With PBE0-D3(BJ)//ωB97X-D3(BJ), we obtain for F atom loss on electron ionization of gas-phase GeH2F (giving the loosely bound complex GeH2⁺ and 2e⁻) (remark: not checked against measurements) a 0 K thermochemical threshold energy of 13.00 eV.
With CCSD(T)//ωB97X-D3(BJ), we obtain for the gas-phase ion-pair formation e⁻ + TaMe5 → TaMe4⁺ + CH3⁻ + e⁻ (remark: not checked against measurements) a 0 K thermochemical threshold energy of 8.10 eV.
With PBE0-D3(BJ)//ωB97X-D3(BJ), we obtain for the gas-phase dissociative ionization e⁻ + (SiMe2OMe)2O → CH3OSi(CH3)2OSi(CH3)2OCH2⁺ (rearranged) + H + 2 e⁻ (parent molecule: 1,3-dimethoxytetramethyldisiloxane) (remark: not checked against measurements) a 0 K thermochemical threshold energy of 9.63 eV.
With B2GP-PLYP-D3(BJ)//ωB97X-D3(BJ), we obtain for the gas-phase dissociative ionization e⁻ + IrMeF2 → IrMeF⁺ (rearranged) + F + 2 e⁻ (remark: not checked against measurements) a 0 K thermochemical threshold energy of 12.82 eV.
With PBE0-D3(BJ)//ωB97X-D3(BJ), we obtain for e + SeOBr2 → O + SeBr2+ + 2e (dissociative ionization, gas phase) (remark: not checked against measurements) a 0 K thermochemical threshold energy of 12.34 eV.
With r2SCAN-D4//ωB97X-D3(BJ), we obtain for electron-impact ion-pair formation from gas-phase GaCl2(NC4H8) giving GaCl(NC4H8)⁺ and Cl⁻ (ligand: pyrrolidino) (remark: not checked against measurements) a 0 K thermochemical threshold energy of 7.84 eV.
With CCSD(T)//ωB97X-D3(BJ), we obtain for e + SiHF2 → F + SiHF+ + 2e (dissociative ionization, gas phase) (remark: not checked against measurements) a 0 K thermochemical threshold energy of 14.68 eV.
With ωB97M-V//ωB97X-D3(BJ), we obtain for the EI fragmentation Si(SiH3)2 + e⁻ → [SiH3]⁺ + Si(SiH3) + 2e⁻ (gas phase) (remark: not checked against measurements) a 0 K thermochemical threshold energy of 10.71 eV.
Calculations on the gas-phase dissociative electron attachment e⁻ + Rh(EtCp)(CO)2 → Rh(CO)2 + EtCp⁻ with ωB97M-V//ωB97X-D3(BJ) (remark: not checked against measurements) yield a 0 K thermochemical threshold energy of 2.07 eV.
Calculations on the gas-phase ion-pair formation e⁻ + AlH(NCO) → Al(NCO)⁺ + H⁻ + e⁻ with PBE0-D3(BJ)//ωB97X-D3(BJ) (remark: not checked against measurements) yield a 0 K thermochemical threshold energy of 10.05 eV.
With B2GP-PLYP-D3(BJ)//ωB97X-D3(BJ), we obtain for the gas-phase dissociative ionization e⁻ + BiH2 → BiH + H⁺ + 2 e⁻ (remark: not checked against measurements) a 0 K thermochemical threshold energy of 15.63 eV.
With r2SCAN-D4//ωB97X-D3(BJ), we obtain for the dissociation of an isolated MnCl(CO) molecule into Mn(CO) and Cl⁻ upon capture of a free electron (remark: not checked against measurements; a ligand is only loosely held, with no true bond) a 0 K thermochemical threshold energy of 1.48 eV.
With B2GP-PLYP-D3(BJ)//ωB97X-D3(BJ), we obtain for the gas-phase dissociative electron attachment e⁻ + TiCl3(OEt) → TiCl2(OEt)⁻ + Cl (remark: not checked against measurements) a 0 K thermochemical threshold energy of 2.96 eV.
With r2SCAN-D4//ωB97X-D3(BJ), we obtain for electron-impact ion-pair formation from gas-phase GeCl2(NH3) giving GeCl(NH3)⁺ and Cl⁻ (remark: not checked against measurements) a 0 K thermochemical threshold energy of 6.96 eV.
With ωB97M-V//ωB97X-D3(BJ), we obtain for the gas-phase dissociative ionization e⁻ + ZnEt(OMe) → ZnEt⁺ + OCH3 + 2 e⁻ (remark: not checked against measurements) a 0 K thermochemical threshold energy of 10.59 eV.
With CCSD(T)//ωB97X-D3(BJ), we obtain for the electron-attachment-induced fragmentation of vapor-phase TaBr2 into TaBr⁻ and neutral Br (remark: not checked against measurements; includes a large, rough spin-orbit shift; a ground state's spin is unsure) a 0 K thermochemical threshold energy of 3.06 eV.
Calculations on the H2NS⁻ + NH2 channel of dissociative attachment to S(NH2)2 in the gas phase with ωB97M-V//ωB97X-D3(BJ) (remark: not checked against measurements) yield a 0 K thermochemical threshold energy of 1.50 eV.
With ωB97M-V//ωB97X-D3(BJ), we obtain for the gas-phase ion-pair formation e⁻ + Al(OiPr)2 → Al(OiPr)⁺ + OiPr⁻ + e⁻ (remark: not checked against measurements) a 0 K thermochemical threshold energy of 9.52 eV.
With ωB97M-V//ωB97X-D3(BJ), we obtain for electron-impact ion-pair formation from gas-phase RuOCl giving RuCl⁺ and O⁻ (remark: not checked against measurements; a ground state's spin is unsure) a 0 K thermochemical threshold energy of 11.20 eV.
With B2GP-PLYP-D3(BJ)//ωB97X-D3(BJ), we obtain for the gas-phase ion-pair formation e⁻ + SeH(NH2) → SeH⁻ + NH2⁺ + e⁻ (remark: not checked against measurements) a 0 K thermochemical threshold energy of 11.29 eV.
Calculations on the gas-phase dissociative ionization e⁻ + GaMe2I → GaMeI + CH3⁺ + 2 e⁻ with PBE0-D3(BJ)//ωB97X-D3(BJ) (remark: not checked against measurements) yield a 0 K thermochemical threshold energy of 13.02 eV.
Calculations on the gas-phase dissociative electron attachment e⁻ + triaz → (CH3)2CHNNN + iPr⁻ (parent molecule: the neutral radical of the 1,3-diisopropyltriazenido ligand) with ωB97M-V//ωB97X-D3(BJ) (remark: not checked against measurements) yield a 0 K thermochemical threshold energy of 0.99 eV.
Calculations on dissociative electron ionisation of an isolated RhCl2(NH2) molecule into RhCl2⁺, neutral NH2 and 2 outgoing electrons with B2GP-PLYP-D3(BJ)//ωB97X-D3(BJ) (remark: not checked against measurements; a ground state's spin is unsure) yield a 0 K thermochemical threshold energy of 12.38 eV.
With B2GP-PLYP-D3(BJ)//ωB97X-D3(BJ), we obtain for the dissociation of an isolated WH2Cl3 molecule into WHCl3 and H⁻ upon capture of a free electron (remark: not checked against measurements; a structure keeps a stray imaginary mode) a 0 K thermochemical threshold energy of 1.65 eV.
Calculations on the gas-phase dissociative ionization e⁻ + InF3(thf) → InF2(thf)⁺ + F + 2 e⁻ (thf: tetrahydrofuran) with r2SCAN-D4//ωB97X-D3(BJ) (remark: not checked against measurements) yield a 0 K thermochemical threshold energy of 11.96 eV.
Calculations on the gas-phase dissociative ionization e⁻ + TaF3Cl → TaF3⁺ + Cl + 2 e⁻ with r2SCAN-D4//ωB97X-D3(BJ) (remark: not checked against measurements) yield a 0 K thermochemical threshold energy of 12.41 eV.
Calculations on the gas-phase dissociative electron attachment e⁻ + MoO(Me-amd) → Mo(Me-amd)⁻ + O (Me-amd: N,N'-dimethylacetamidinato) with CCSD(T)//ωB97X-D3(BJ) (remark: not checked against measurements; some of this molecule's thresholds have a large triples correction; a ground state's spin is unsure) yield a 0 K thermochemical threshold energy of 6.76 eV.
Calculations on electron-impact ion-pair formation from gas-phase SnHI giving SnI⁺ and H⁻ with r2SCAN-D4//ωB97X-D3(BJ) (remark: not checked against measurements) yield a 0 K thermochemical threshold energy of 8.79 eV.
With r2SCAN-D4//ωB97X-D3(BJ), we obtain for the gas-phase dissociative electron attachment e⁻ + ZnCp → Zn + Cp⁻ (remark: not checked against measurements) a 0 K thermochemical threshold energy of -0.92 eV.
With r2SCAN-D4//ωB97X-D3(BJ), we obtain for the gas-phase dissociative electron attachment e⁻ + AlF(OH)2 → Al(OH)2⁻ + F (remark: not checked against measurements) a 0 K thermochemical threshold energy of 5.36 eV.
Calculations on the gas-phase dissociative electron attachment e⁻ + PdO → Pd + O⁻ with B2GP-PLYP-D3(BJ)//ωB97X-D3(BJ) (remark: not checked against measurements) yield a 0 K thermochemical threshold energy of 0.68 eV.
Calculations on e + MoOClBr → O + MoClBr+ + 2e (dissociative ionization, gas phase) with CCSD(T)//ωB97X-D3(BJ) (remark: not checked against measurements; some of this molecule's thresholds have a large triples correction) yield a 0 K thermochemical threshold energy of 15.30 eV.